orthorhombic rubidium bisulfide (Cmcm, No. 63), biaxial ε∥ = -2%, (001) plane by PBEsol (remark: without LO-TO splitting) -> highest phonon wavenumber at q = 0 (without LO–TO splitting) 2525 cm⁻¹
cubic ordered Al0.75In0.25Se (Pm-3m, No. 221), +0.8% uniaxial strain parallel to [110] by HSE06 (remark: without LO-TO splitting) -> highest phonon wavenumber at q = 0 (without LO–TO splitting) 186 cm⁻¹
cubic Pt3Al (Fm-3m, No. 225), same cell size and shape as Cu3Al by PET-OMat-S (machine-learned potential) (remark: without LO-TO splitting) -> highest phonon wavenumber at q = 0 (without LO–TO splitting) 346 cm⁻¹
orthorhombic titanium trialuminide (Pmmm, No. 47) by r2SCAN (remark: without LO-TO splitting) -> highest phonon wavenumber at q = 0 (without LO–TO splitting) 344 cm⁻¹
hexagonal vanadium(III) nitride (P-62m, No. 189) by HSE06 (remark: without LO-TO splitting) -> highest phonon wavenumber at q = 0 (without LO–TO splitting) 761 cm⁻¹
cubic TiMn2Ga (Fm-3m, No. 225), biaxial ε∥ = +2.4%, (001) plane by PBEsol (remark: doubtful; without LO-TO splitting) -> highest phonon wavenumber at q = 0 (without LO–TO splitting) 285 cm⁻¹
Cu3Ni (Pm-3m) by PBEsol (remark: without LO-TO splitting) -> highest phonon wavenumber at q = 0 (without LO–TO splitting) 278 cm⁻¹
trigonal Mg3Zn3S2Te4 (P3m1, No. 156), same cell size and shape as Cd3Zn3S2Te4 by PBEsol (remark: without LO-TO splitting) -> highest phonon wavenumber at q = 0 (without LO–TO splitting) 360 cm⁻¹